{"compound": "a-InGaZnO (In:Ga:Zn = 3:2:1)", "system": "O atom (bonded to 2 In and 1 Ga; 3.70 Å from the defect) at interstitial H (charge -1; as a hydroxyl; nearest metals Ga at 2.5 Å, In at 2.6 Å, Zn at 2.6 Å, Zn at 3.0 Å and In at 3.1 Å)", "method": "r2SCAN", "remark": "not checked against measurements; a learned potential made the glass; it may ionize in a larger cell; metals trap two of the electrons, and in HSE06 such forms are almost never as stable as charge +1; includes a lasting rearrangement of the glass; without the cell's charged background, about 0.2 eV higher per unit of positive charge; with the core hole its sign may differ", "ΔEB(O 1s, initial state) with respect to the pristine-film O average [eV]": 0.11, "O 1s BE shift (initial state only, same atom, defective minus pristine) [eV]": 0.03}